{"compound": "bare Rh(111)", "system": "C atom (bonded to H and 2 C, and to Rh of the surface; one of 4 alike) of intact adsorbed benzotriazole, coverage 1.01 per nm²", "method": "r2SCAN ΔSCF on r2SCAN+rVV10 geometries", "remark": "its lab check passed, but had no case like this", "E_B(C 1s) (E_F = 0, calibrated to one experimental line) [eV]": 284.34}
{"compound": "am-Al2O3 with a surface OH concentration of 7.2 per nm²", "system": "C atom (bonded to 2 H and 2 C; one of 2 alike) of intact adsorbed trimethyl(pyrrolidino)silane, coverage 0.90 × 10¹⁴ cm⁻²", "method": "r2SCAN ΔSCF on r2SCAN+rVV10 geometries", "remark": "its lab check passed, but had no case like this; one small patch, and a learned potential made the glass; the surface is metastable, as it has a lower form; a bond of the surface opens", "C 1s XPS peak position on a binding-energy scale zeroed at the adsorbate-free surface's vacuum level and calibrated with one measured line [eV]": 290.61}
{"compound": "p(2×1)-O/Mo(110) (0.5 ML, threefold hollow)", "system": "C atom (bonded to O and W, and to 3 Mo of the surface) of intact adsorbed W(CO)6, coverage 0.89 × 10¹⁴ cm⁻²", "method": "PBEsol ΔSCF on r2SCAN+rVV10 geometries", "remark": "its lab check passed, but had no case like this; at best metastable, as a reacted form is lower", "E_B(C 1s) (E_F = 0, calibrated to one experimental line) [eV]": 284.71}
{"compound": "pristine p(2×2)-reconstructed Si(100) with buckled dimers", "system": "C atom (bonded to 3 H and Si; one of 2 alike) of intact adsorbed SiMe2Cl2, coverage 0.85 × 10¹⁴ cm⁻²", "method": "r2SCAN ΔSCF on r2SCAN+rVV10 geometries", "remark": "its lab check passed, but had no case like this; at best metastable, as a reacted form is lower", "C 1s XPS peak position on a binding-energy scale zeroed at the adsorbate-free surface's vacuum level and calibrated with one measured line [eV]": 289.89}
{"compound": "OH-terminated α-cristobalite SiO2(101) bearing 4.9 single Si–OH groups per square nanometer", "system": "C atom (in C4H11O2Si; bonded to 3 H and C) of the adsorbed product of the step O-Si(nPr)(OMe)2* + H2O → O-Si(nPr)(OH)(OMe)* + MeOH (earlier: Si(nPr)(OMe)3 binds at O-H and loses OMe as MeOH), coverage 0.61 × 10¹⁴ cm⁻²", "method": "r2SCAN ΔSCF on r2SCAN+rVV10 geometries", "remark": "its lab check passed, but had no case like this; the product may have lower forms", "C 1s XPS peak position on a binding-energy scale zeroed at the adsorbate-free surface's vacuum level and calibrated with one measured line [eV]": 290.08}
{"compound": "hydroxylated monoclinic HfO2(-111), with 2.3 terminal OH and 2.3 bridging OH per nm²", "system": "C atom (bonded to 2 H, C and Ru) of intact adsorbed (2,4-dimethylpentadienyl)(ethylcyclopentadienyl)ruthenium, coverage 0.76 per nm²", "method": "PBEsol ΔSCF on r2SCAN+rVV10 geometries", "remark": "its lab check passed, but had no case like this", "C 1s XPS peak position on a binding-energy scale zeroed at the adsorbate-free surface's vacuum level and calibrated with one measured line [eV]": 288.99}
{"compound": "CoSi2(111) (bare, Si-Co-Si termination)", "system": "C atom (in C8H21N2Si; bonded to 2 H, N and C; one of 4 alike) of reacted SiH2(NEt2)2 (split into C8H21N2Si (on Co and Si) and H (on Co)), coverage 0.91 × 10¹⁴ cm⁻²", "method": "RPBE ΔSCF on r2SCAN+rVV10 geometries", "remark": "its lab check passed, but had no case like this; other products may be lower", "E_B(C 1s) (E_F = 0, calibrated to one experimental line) [eV]": 285.95}
{"compound": "clean NiAl(110) slab", "system": "C atom (bonded to 2 H, N and C; one of 2 alike) of intact adsorbed SiH3(NEt2), coverage 1.08 × 10¹⁴ cm⁻²", "method": "PBEsol ΔSCF on r2SCAN+rVV10 geometries", "remark": "its lab check passed, but had no case like this; the hole is probably overscreened in this small cell", "E_B(C 1s) (E_F = 0, calibrated to one experimental line) [eV]": 285.89}
{"compound": "H/Ru(0001) (1 ML, fcc hollow)", "system": "C atom (bonded to 3 H, and to 3 Ru of the surface) of intact adsorbed CH2, coverage 0.99 × 10¹⁴ cm⁻²", "method": "RPBE ΔSCF on r2SCAN+rVV10 geometries", "remark": "a bond of the surface opens", "E_B(C 1s) (E_F = 0, calibrated to one experimental line) [eV]": 283.96}
{"compound": "clean β-Si3N4(0001) slab", "system": "C atom (in C2H5S; bonded to 2 H, C and S) of reacted EtSH (split into C2H5S (on N and Si) and H (on Si)), coverage 0.67 × 10¹⁴ cm⁻²", "method": "r2SCAN ΔSCF on r2SCAN+rVV10 geometries", "remark": "its lab check passed, but had no case like this; the surface is metastable, as it has a lower form; other products may be lower", "C 1s XPS peak position on a binding-energy scale zeroed at the adsorbate-free surface's vacuum level and calibrated with one measured line [eV]": 290.93}
{"compound": "bare RuAl(110)", "system": "C atom (bonded to 3 H and C) of intact adsorbed acetylacetone (enol), coverage 1.00 per nm²", "method": "r2SCAN ΔSCF on r2SCAN+rVV10 geometries", "remark": "its lab check passed, but had no case like this", "E_B(C 1s) (E_F = 0, calibrated to one experimental line) [eV]": 284.86}